Computed values

crystal & symmetry & system & method & result \\
\hline
tetragonal CuInF2Cl2 & P4mm & - & DFT (PBE) & DOS within ~0.2 eV of EF 0.224 states/eV per atom \\
monoclinic SnHfSi2O8 & Pm & +1% biaxial strain parallel to (001) & AM05 & directionally averaged hole effective mass (harmonic mean) 1.646 mₑ \\